First-principles data

Within r2SCAN, a pair made of a Be-on-Ga substitution and an O vacancy in β-Ga2O3 is found to have a (1+/1-) CTL above the VBM of 2.64 eV.
Within HSE06, an In vacancy in Ba4In2Te2Se5 in P4/mbm is found to have a (3+/1+) CTL above the VBM of 0.21 eV, a (3+/1+) CTL below the CBM of 2.45 eV, a (1+/1-) CTL above the VBM of 0.94 eV, a (1+/1-) CTL below the CBM of 1.72 eV, a (1-/3-) CTL above the VBM of 1.51 eV and a (1-/3-) CTL below the CBM of 1.15 eV.
Sn vacancy in Cu4SnP10 in R3m was studied in r²SCAN with HSE06 band edges (remark: further charges may be stable), where its (0/1-) CTL above the VBM equals 0.02 eV, its (0/1-) CTL below the CBM equals 1.02 eV, its (1-/2-) CTL above the VBM equals 0.09 eV and its (1-/2-) CTL below the CBM equals 0.95 eV.
Within DD-RSH-CAM, a C-on-P substitution in Cd2Sn2AsP3 in C2 (Wyckoff position 2b at (0, 0.75, 0.5)) is found to have a (0/1-) CTL above the VBM of 0.02 eV and a (0/1-) CTL below the CBM of 0.98 eV.
Within r²SCAN with HSE06 band edges, a La-on-Ba substitution in Ba(NO3)Cl in Pnma is found to have a (0/1-) CTL above the VBM of 4.18 eV and a (0/1-) CTL below the CBM of 0.72 eV.
Within DD-RSH-CAM, a Mg-on-Be substitution in beta-BeO is found to have a (0/2-) CTL above the VBM of 10.22 eV and a (0/2-) CTL below the CBM of 1.12 eV.
Within PBE0, C on O's site next to interstitial F in monoclinic HfO2 in P21/c (remark: the host may rearrange around C_O–F_i(-1); C_O–F_i can rearrange into a lower defect) is found to have a (0/1-) CTL above the VBM of 3.83 eV and a (1-/3-) CTL above the VBM of 4.13 eV.
An Al-on-C substitution in antifluorite Mg2C was studied in HSE06, where its (2+/1+) CTL above the VBM equals 0.39 eV, its (2+/1+) CTL below the CBM equals 1.01 eV, its (1+/0) CTL above the VBM equals 0.74 eV, its (1+/0) CTL below the CBM equals 0.66 eV, its (0/1-) CTL above the VBM equals 1.05 eV and its (0/1-) CTL below the CBM equals 0.35 eV.
Antisite Bi on the W sublattice in Aurivillius-phase Bi2W2O9 in Pbcn was studied in DD-RSH-CAM, where its (0/1-) CTL above the VBM equals 1.38 eV and its (0/1-) CTL below the CBM equals 2.81 eV.
Interstitial H in Ca3Si8P14 in P21/c was studied in r²SCAN with HSE06 band edges, where its (1+/1-) CTL above the VBM equals 1.04 eV and its (1+/1-) CTL below the CBM equals 0.48 eV.
Within r²SCAN+rVV10 with HSE06 band edges, the K self-interstitial in K4BeP2 in R-3m is found to have a (1+/0) CTL above the VBM of 1.81 eV and a (1+/0) CTL below the CBM of 0.08 eV.
Within r²SCAN with HSE06 band edges, a Tb-on-Sr substitution in Sr2VN3 in C2/c (8f site, fractional coordinates 0.25, 0.11, 0.42) (remark: further charges may be stable; 4f levels left out) is found to have a (1+/0) CTL above the VBM of 2.50 eV and a (1+/0) CTL below the CBM of 0.03 eV.